First-principles data

Task: estimate the HSE06 result for a neutral Vac_S center (next to 2 Mo and 1 V) in a sheet of MoVS4 (molybdenum vanadium sulfide) (36 atoms per supercell, pure elements as reference) (remark: doubtful: it includes the strain energy of another functional's geometry).
Answer: formation enthalpy 2.25 eV

Task: estimate the SCAN+rVV10 result for Na substituting for Ca in SrCaGe (F-43m) (1 in 8) (remark: doubtful).
Answer: total spin moment ms of the cell 1 μB

Q: What does PET-OMat-S (machine-learned potential) give for MgS (P42/mnm)?
A: The formation enthalpy is -1.40 eV atom⁻¹.
As measured, MgS (Fm-3m) has a formation enthalpy of -346 kJ/mol (298.15 K).

Q: What does PBEsol give for Ni4Cu (C2/m) (remark: doubtful: it relaxed to a cell whose proportions differ from the given one's by over 8%)?
A: The V/N is 10.5 A^3/atom.

Task: estimate the r²SCAN+SOC result for an In_Al center in tetragonal Pd-Cu-Al compound Pd2CuAl4 (P4/mmm) (1 of 16 replaced).
Answer: average DOS within approximately ±0.4 eV of the Fermi level 0.288 states/eV per atom

Task: estimate the SG4 result for a (100)-oriented monoclinic Sc5GeTe5 surface (C2/m) (6.0 Å thick) (remark: doubtful: it includes the strain energy of another functional's geometry).
Answer: surface energy σ 1.10 J/m²

Q: What does PBEsol give for the (101) face of tetragonal CsRh2As2 (cesium rhodium arsenide) (I4/mmm) (7.7 Å thick)?
A: The surface energy σ is 0.93 J/m².

Q: What does PBEsol give for a (110)-oriented slab of Ni-Cu compound NiCu4 (≈8-Å-thick layer, film plane {210} in the underlying cubic frame)?
A: The average DOS within approximately ±0.2 eV of the Fermi level is 0.500 states/eV per atom.

Q: What does r2SCAN give for the (101) surface of Zr4NiBi2 (I4/mcm) (4.6 Å film)?
A: The avg. NN distance rNN is 2.672 Å, the film thickness t from the outermost nuclear positions is 3.935 Å and the shortest interatomic contact is 2.441 Å.

Task: estimate the PET-MAD-S 1.6 (machine-learned potential) result for the (100) face of tetragonal SrZn2AlSi (strontium zinc aluminum silicide) (I4mm) (4.2 Å thick).
Answer: surface energy σ 0.98 J/m²

Task: estimate the r2SCAN result for tetragonal Hf3Ir5B2 (hafnium iridium boride) (P4/mbm).
Answer: average DOS within approximately ±0.4 eV of the Fermi level 0.279 states/eV per atom

Task: estimate the vdW-DF2 result for a (100)-oriented slab of Ag-Al compound AgAl (approximately 9 Å thick, {110} in cubic notation, with gallium replacing the outermost aluminum) (remark: doubtful).
Answer: average DOS within approximately ±0.2 eV of the Fermi level 0.366 states/eV per atom

Task: estimate the PET-OMat-S (machine-learned potential) result for a Zr_Hf center in tetragonal Hf-Cu-Al compound HfCuAl2 (P4/mmm) (1 of 8 replaced).
Answer: energy of substitution -0.29 eV

Q: What does r2SCAN give for cubic Ni3AuO (nickel gold oxide) (Pm-3m)?
A: The average DOS within approximately ±0.4 eV of the Fermi level is 1.254 states/eV per atom.

Q: What does HISS+SOC give for the (001) surface of Ta2Ru (I4/mmm) (4.8 Å film) (remark: doubtful: it includes the strain energy of another functional's geometry)?
A: The surface energy σ is 4.20 J/m².

Q: What does HSE06 give for monoclinic AlGa2Si3P3 (Cm)?
A: The enthalpy of mixing ΔH_mix from the R3m end members AlSiP and GaSiP is 1.052 meV atom⁻¹.

Q: What does SevenNet-l3i5+D3(BJ) (machine-learned potential) give for a Br_N center in zinc-blende InN (1 of 16 replaced)?
A: The energy of substitution is -0.01 eV.

Task: estimate the r2SCAN result for a neutral V_Al center in rhombohedral IrAlF6 (iridium aluminum fluoride) (R-3) (simulation box of 32 atoms).
Answer: total spin moment ms of the cell 3 μB and highest spin moment of any atom 0.514 μB

Q: What does r2SCAN give for Co2ZrTi2Ge4 (C2/m)?
A: The V/N is 15.1 A^3/atom.

Q: What does r2SCAN give for a (100)-oriented tetragonal Pt5NiGeSi2 surface (I-4m2) (3.9 Å thick)?
A: The surface energy σ is 1.46 J/m².

Q: What does r2SCAN give for a (100)-oriented slab of Zr2Ge (zirconium germanide) (around 8 Å in thickness)?
A: The theoretical E_gap is 0.00 eV.

Q: What does r²SCAN+D3(BJ) give for A15 V3Au?
A: The average DOS within approximately ±0.4 eV of the Fermi level is 1.319 states/eV per atom.

Task: estimate the PBEsol+DMFT result for a (110)-oriented tetragonal Ti-Ta-Mn compound Ti2TaMn3 surface (P4/mmm) (4.2 Å thick).
Answer: long-time d-shell moment in the paramagnet (maximum over sites) 0.896 μB, max. instantaneous d moment 2.191 μB and quasiparticle mass enhancement 1.558

Q: What does r2SCAN give for La4Y2C3Se3 (C2/m)?
A: The formation enthalpy is -1.30 eV atom⁻¹.

Q: What does HSE06+D3(BJ) give for a Br_Se center (site 4 of 4) in orthorhombic Ta2NbMoSe8 (tantalum niobium molybdenum selenide) (Imm2) (1 of 16 replaced) (remark: doubtful: the cells may differ in a second way, such as a distortion that only some of them made, so their differences needn't come from the stated change)?
A: The average DOS within approximately ±0.4 eV of the Fermi level is 0.349 states/eV per atom.

Task: estimate the r2SCAN result for a (010)-oriented orthorhombic Ag2AsS3 surface (Imm2) (22.8 Å thick).
Answer: workfunction 5.64 eV

Task: estimate the HSE06 result for a neutral V_Sb center in cubic Pd3Sb2S2 (I213) (28 atoms per supercell, pure elements as reference) (remark: doubtful: it includes the strain energy of another functional's geometry).
Answer: formation enthalpy 0.40 eV

Q: What does PET-OMat-S (machine-learned potential) give for a neutral V_As center (next to 4 Ga) in monoclinic InGa2AsSb2 (Pm) (24 atoms per supercell, pure elements as reference)?
A: The formation enthalpy is 2.43 eV.

Q: What does HSE06 give for a (100)-oriented slab of BiAlO3 (bismuth aluminum oxide) (thickness: approx. 8 Å, indexing: ordered cell, substitution: Sc for outermost Bi)?
A: The theoretical lowest direct bandgap is 3.972 eV.

Task: estimate the MACE-MPA-0 (machine-learned potential) result for a neutral Nb interstitial in Nb4InGaC2 (P-6m2) (32-atom cell, from the pure elements).
Answer: formation enthalpy 1.23 eV

Task: estimate the LDA result for a neutral V_Ge center (site 1 of 5) in tetragonal SnGe9 (tin germanide) (I-4m2) (simulation box of 30 atoms).
Answer: average DOS within approximately ±0.4 eV of the Fermi level 0.210 states/eV per atom

Task: estimate the r2SCAN result for a neutral Zn_Pd center in monoclinic Y-Pd-Zn compound YPd4Zn8 (C2/m) (simulation box of 26 atoms).
Answer: average DOS within approximately ±0.4 eV of the Fermi level 0.416 states/eV per atom